When Sn on Hf's site next to W on Hf's site in monoclinic HfO2 (space group P21/c) (charge -2, spin 1, about C1 symmetry, nucleus: O with 1 W at 1.99 Å, 1 Hf at 2.04 Å and 1 Sn at 2.28 Å, 1.99 Å from the atom with the most spin) is calculated with HSE06, the ¹⁷O principal hyperfine coupling constant (smallest in magnitude) is 0.91 MHz, the ¹⁷O principal hyperfine coupling constant (middle by magnitude) is 4.57 MHz, the principal component of A(¹⁷O) with the largest absolute value is -5.26 MHz and the core contribution to the ¹⁷O Fermi contact term is 1.70 MHz.

We ran HSE06 on a Ga_{Zr}-Ga_{Zr} pair in m-zirconium(IV) oxide (charge -1, spin 1/2, about C1 symmetry, nucleus: O with 1 Ga at 1.91 Å and 2 Zr at 2.17 to 2.22 Å, 2.5 Å from the atom with the most spin) (remark: this charge is never the stable one) and found that its ¹⁷O principal hyperfine coupling constant (smallest in magnitude) is -5.59 MHz, its ¹⁷O principal hyperfine coupling constant (middle by magnitude) is -6.12 MHz, its principal component of A(¹⁷O) with the largest absolute value is -65.9 MHz and its core contribution to the ¹⁷O Fermi contact term is 16.6 MHz.

When a Hᵢ-B_{Si} pair in hafnium(IV) silicate (HfSiO₄) (space group #141) (charge -1, spin 1/2, about C1 symmetry, nucleus: O with 1 B at 1.44 Å and 2 Hf at 2.12 to 2.26 Å, 1.44 Å from the atom with the most spin) is calculated with HSE06 (remark: this charge is never the stable one), the ¹⁷O principal hyperfine coupling constant (smallest in magnitude) is -33.0 MHz, the ¹⁷O principal hyperfine coupling constant (middle by magnitude) is -33.5 MHz, the principal component of A(¹⁷O) with the largest absolute value is -52.2 MHz and the core contribution to the ¹⁷O Fermi contact term is 3.49 MHz.

We ran HSE06 on Co_{Al} in alpha-aluminum(III) oxide (charge -2, spin 1, about C3 symmetry, nucleus: O with 3 Al at 1.78 to 1.90 Å and 1 Co at 2.18 Å, 2.18 Å from the atom with the most spin, mean of 3 alike) and found that its ¹⁷O principal hyperfine coupling constant (smallest in magnitude) is -15.3 MHz, its ¹⁷O principal hyperfine coupling constant (middle by magnitude) is -15.4 MHz, its principal component of A(¹⁷O) with the largest absolute value is -24.0 MHz and its core contribution to the ¹⁷O Fermi contact term is 1.33 MHz.